Within optB86b-vdW, LaYScBiO<sub>6</sub> (Pm, no. 6) is found to have a conduction-band effective mass of 1.02 m₀.